Calculated properties

r2SCAN+rVV10 predicts that LaYO3(100) deposited on AlInP2(001) [zincblende (100)] has a work of separation W_sep of 0.95 J/m², a minimum distance across the interface d_min of 2.13 angstrom and an interface dipole of -1.06 eV.

r2SCAN+rVV10 gives the interface between Cd(0001) and C-terminated WC(0001) a work of separation W_sep of 2.06 J/m², a work of adhesion Wad (at most 2γ_metal) of 0.92 J/m², a Young contact angle θY of 0 ° and a film–substrate separation of 2.00 angstrom.